Simulation summary

| Formula | Symmetry | Theory | Result |
|---|---|---|---|
| Bi6PuO12 | P-1 | r2SCAN+U | magnitude of the Pu spin magnetic moment with spin-orbit coupling 1.72 Bohr magnetons; net spin moment μS from a spin-orbit calculation 1.87 μB per formula unit |
| Cu6SnO8 | No. 225 | r2SCAN meta-GGA | magnitude of the Cu spin magnetic moment with spin-orbit coupling 0.55 Bohr magnetons |
| CsHgPd2F8 | No. 2 | r2SCAN meta-GGA | magnitude of the Pd spin magnetic moment with spin-orbit coupling 0.28 Bohr magnetons; net spin moment μS from a spin-orbit calculation 0.97 μB per formula unit |
| Rb3Re2NCl10 | I4/mmm | r2SCAN+rVV10 | magnitude of the Re spin magnetic moment with spin-orbit coupling 0.76 Bohr magnetons; magnitude of the N spin magnetic moment with spin-orbit coupling 0.27 Bohr magnetons |